DFT results

Chevrel-phase ThMo₆S₈ by r2SCAN+rVV10 → shear modulus 62 GPa, E 158 GPa
cubic Cu₂₄Al₇Sb in Pm3̄m, #221 by r²SCAN → shear modulus 53 GPa, E 143 GPa
C40 NbSi₂ in P6₄22, #181 by r²SCAN → crystal density 5.67 g cm⁻³, energy above the convex hull of competing phases -125 meV atom⁻¹, atomisation energy per atom 5.78 eV/atom, N(E_F) 0.34 per eV per atom [lab value: density 5.66 g/cm³ (C40)]
hexagonal KTi₂O₂N in P6₃/mmc, #194, (0001)-oriented surface by r²SCAN → work function 2.71 eV
Ca2PbZrO6 in P21/c, (001) surface by r²SCAN → E_surf 1.24 J/m^2
CsTaS3 in P21 by HSE06 → calculated band-gap energy 1.21 eV
HfVO4 in C2/m by HSE06 → calculated direct band gap 2.66 eV
monoclinic Mg₃AlTe₄ in P2/m, #10 by r²SCAN → volume per atom 33.7 A^3/atom
monoclinic CsTlTe₂ in C2/c, #15 by HSE06 → calculated band-gap energy 1.40 eV
La4O4TeSe in P4/mmm, (116) surface by r²SCAN → E_surf 0.85 J/m^2
trigonal Ba₂C₆O in P3̄m1, #164 by r²SCAN → formation energy from the elements -0.68 eV/atom
orthorhombic Be₅Ge₂Si₃N₁₀ in Pna2₁, #33, (110)-oriented surface by r²SCAN → E_surf 2.36 J/m^2